| Formula | Case | Theory | Remark | B 1s core-level shift relative to the perfect crystal [eV] |
|---|---|---|---|---|
| c-boron nitride | C atom occupying a N lattice site adjacent to a Si atom occupying a B lattice site, charge 0, atom: B with 1 C at 1.55 Å and 3 N at 1.56 to 1.59 Å, 1.5 Å from the defect | PBEsol ΔSCF on r2SCAN geometries | such values missed their lab check, which had only other elements | -1.04 |